Calculated properties

According to r2SCAN with HSE06 band edges, substitutional Rh (Rh_C) in cubic diamond (carbon) (remark: such peaks were too low in GaN) has a vertical emission energy for radiative hole capture by the 0 state of 2.75 eV.
At the r2SCAN with HSE06 band edges level, Mo in an interstitial position (Mo_i) in tetragonal lead(II) titanate in P4mm, #99 (remark: a lower state may be missing; an unsure finite-size correction; such peaks were too low in GaN) shows a vertical emission energy for radiative hole capture by the +3 state of 1.07 eV.
At the r2SCAN with HSE06 band edges level, Be incorporated on the C sublattice (Be_C) in 4H-carborundum (2a site, CN = 4 (Si), d_avg = 1.89 Å) (remark: such peaks were too low in GaN) shows a vertical emission energy for radiative hole capture by the -1 state of 1.44 eV.
At the r2SCAN with HSE06 band edges + a polaron self-interaction correction level, B incorporated on the Ga sublattice (B_Ga) in alpha-gallium sesquioxide in R-3c, #167 (remark: such peaks were too low in GaN) shows an emission peak energy for radiative electron capture in charge state +1 of 2.06 eV.
According to r2SCAN with HSE06 band edges, Ru in an interstitial position (Ru_i) in zinc-blende boron monophosphide (remark: a lower state may be missing; such peaks were too low in GaN) has an emission peak energy for radiative electron capture in charge state +1 of 0.94 eV.
According to r2SCAN with HSE06 band edges, Si in an interstitial position (Si_i) in zinc-blende ZnSe (remark: a lower state may be missing; a charge may not be stable; such peaks were too low in GaN) has a vertical emission energy for radiative hole capture by the +1 state of 0.65 eV.
At the r2SCAN with HSE06 band edges + a polaron self-interaction correction level, Na on B's site in Al7BN8 in Cm (an ordered alloy) (remark: such peaks were too low in GaN) shows an emission peak energy for radiative electron capture in charge state -1 of 2.67 eV.
At the r2SCAN with HSE06 band edges level, Cu in an interstitial position (Cu_i) in baddeleyite-type hafnium(IV) oxide (remark: a lower state may be missing; such peaks were too low in GaN) shows an emission peak energy for radiative electron capture in charge state +2 of 2.10 eV.
At the r2SCAN with HSE06 band edges + a polaron self-interaction correction level, Na in an interstitial position (Na_i) in zirconium(IV) oxide in P42/nmc, #137 (remark: a lower state may be missing; such peaks were too low in GaN) shows a vertical emission energy for radiative hole capture by the 0 state of 4.57 eV.
At the r2SCAN with HSE06 band edges level, P incorporated on the Hf sublattice (P_Hf) in ordered Hf0.5Zr0.5O2 in Cmmm, #65 (remark: such peaks were too low in GaN; this method missed its lab check on levels) shows a vertical emission energy for radiative hole capture by the -1 state of 1.58 eV.
According to r2SCAN with HSE06 band edges + a polaron self-interaction correction, Gd incorporated on the Ta sublattice (Gd_Ta) in B-ditantalum pentoxide in C2/c, #15 (remark: a charge may not be stable; such peaks were too low in GaN) has an emission peak energy for radiative electron capture in charge state -1 of 2.18 eV.
At the r2SCAN with HSE06 band edges level, Au incorporated on the Al sublattice (Au_Al) in ordered In0.125Al0.875N in Cm, #8 (alloy with ordered site occupancy, 4b crystallographic site with 4 adjacent nitrogen atoms, 1.90 Å away on average) (remark: a lower state may be missing; such peaks were too low in GaN) shows an emission peak energy for radiative electron capture in charge state 0 of 2.14 eV.
At the r2SCAN with HSE06 band edges level, Ru in an interstitial position (Ru_i) in cubic ceric oxide (remark: a lower state may be missing; an unsure finite-size correction; a charge may not be stable; such peaks were too low in GaN) shows a vertical emission energy for radiative hole capture by the +3 state of 0.88 eV.
At the r2SCAN with HSE06 band edges level, interstitial Ti in ferroelectric LiTaO3 in R3c (remark: a lower state may be missing; the guest may have taken a host atom's site; such peaks were too low in GaN) shows a vertical emission energy for radiative hole capture by the +3 state of 2.85 eV.
At the r2SCAN with HSE06 band edges + a polaron self-interaction correction level, Li incorporated on the Si sublattice (Li_Si) in alpha-trisilicon tetranitride (6c Wyckoff site, 4 N neighbors, mean distance 1.74 Å) (remark: an unsure finite-size correction; a charge may not be stable; such peaks were too low in GaN) shows an emission peak energy for radiative electron capture in charge state -2 of 2.27 eV.
At the r2SCAN+rVV10 with HSE06 band edges level, H incorporated on the S sublattice (H_S) in 2H-moly disulfide in P63/mmc, #194 (remark: such peaks were too low in GaN; this method missed its lab check on levels) shows a vertical emission energy for radiative hole capture by the -1 state of 0.74 eV.
At the r2SCAN with HSE06 band edges level, Cr incorporated on the Al sublattice (Cr_Al) in ordered Sc0.125Al0.875N in Cm, #8 (ordered compound, not a random alloy, Wyckoff site 2a, 4 × N at d_avg = 1.91 Å) (remark: such peaks were too low in GaN; this method missed its lab check on levels) shows a vertical emission energy for radiative hole capture by the 0 state of 2.03 eV.
At the r2SCAN with HSE06 band edges level, O incorporated on the As sublattice (O_As) in zinc-blende gallium monoarsenide in F-43m, #216 (remark: a charge may not be stable; such peaks were too low in GaN; this method missed its lab check on levels) shows a vertical emission energy for radiative hole capture by the 0 state of 0.50 eV.
According to r2SCAN+rVV10 with HSE06 band edges, Cr incorporated on the B sublattice (Cr_B) in h-boron nitride (remark: such peaks were too low in GaN; this method missed its lab check on levels) has an emission peak energy for radiative electron capture in charge state +1 of 2.76 eV.
According to r2SCAN with HSE06 band edges, Ir incorporated on the Ti sublattice (Ir_Ti) in rutile titanium(IV) oxide (remark: such peaks were too low in GaN) has a vertical emission energy for radiative hole capture by the -1 state of 1.29 eV.
At the r2SCAN with HSE06 band edges level, Cu incorporated on the Y sublattice (Cu_Y) in YAl3N4 in Cm, #8 (chemically ordered alloy) (remark: such peaks were too low in GaN; this method missed its lab check on levels) shows an emission peak energy for radiative electron capture in charge state 0 of 1.49 eV.
According to r2SCAN+rVV10 with HSE06 band edges, Mo incorporated on the Cd sublattice (Mo_Cd) in wurtzite cadmium monosulfide (remark: such peaks were too low in GaN) has a vertical emission energy for radiative hole capture by the +1 state of 0.92 eV.
According to r2SCAN+rVV10 with HSE06 band edges, Bi on Se's site in 2H-WSe2 in P63/mmc (remark: such peaks were too low in GaN; this method missed its lab check on levels) has an emission peak energy for radiative electron capture in charge state 0 of 1.09 eV.
At the r2SCAN with HSE06 band edges level, Cr incorporated on the Ge sublattice (Cr_Ge) in quartz-type germanium(IV) oxide (remark: such peaks were too low in GaN; this method missed its lab check on levels) shows an emission peak energy for radiative electron capture in charge state +1 of 1.86 eV.